Compound; Space group; Functional; Volume [Å3/atom]
Mg2Ni2AlRuO8; Cmm2; r²SCAN+U; 10.4